First-principles data

formula	space group	functional	remark	net moment [μB per atom]
InAuTe<sub>2</sub>	#33	r²SCAN+rVV10	-	0.00
CrLu<sub>3</sub>O<sub>6</sub>	#148	r²SCAN+U	the magnetic order is undecided	0.30